DFT results

| compound | space group | theory | 3d-projected local density of states at the Fermi level per eV per iron atom | 4s-projected local density of states at the Fermi level per eV per germanium atom | 4p-projected local density of states at the Fermi level per eV per germanium atom |
|---|---|---|---|---|---|
| Fe7Ge | I4/mmm | DFT (r2SCAN) | 0.44 | 0.042 | 0.24 |